Within r²SCAN, NbLiN₂ (I4₁/amd, tetragonal) is found to have a net magnetization of 0.00 μB/atom. Hf₅Si₃ (P6₃/mcm, hexagonal) was studied in r²SCAN, where its shear modulus G equals 94.9 GPa and its E equals 234 GPa. Within r²SCAN, niobium(III) oxide (R-3c, rhombohedral) is found to have a mass density of 6.68 g/cc. Within r²SCAN, Ba4Ti2O7 (C2/m) (remark: the magnetic order is undecided) is found to have a net magnetization of 0.13 μB/atom. ordered NiSeBr₀.₅Cl₀.₅ (Pmm2, orthorhombic) was studied in r2SCAN+rVV10, where its formation energy equals -0.52 eV per atom. Experimentally, Tm2O3 (Ia-3) has a band gap of 5.4 eV. Tm2O3 (P-3m1) was studied in HSE (remark: 4f levels left out), where its theoretical smallest valence-to-conduction band separation at the same k-point equals 6.08 eV. Within r2SCAN+rVV10, MgLuNaSe₃ (R3m, rhombohedral) is found to have a mass density of 5.12 g/cc, an energy above the lowest-energy combination of other phases of 29 meV per atom and a cohesive energy Ec of 4.36 eV per atom. Within r2SCAN+rVV10, BiAgOTe (P4/nmm, tetragonal) is found to have a V/N of 20.9 A^3/atom.